Computed values

formula & symmetry & system & functional & electron effective mass m* [m_e] \\
\hline
HfSiC2 & P63mc & - & GGA-PBEsol & 0.30 \\
PbSnS2 & - & sheet & GGA-PBE & 0.20 \\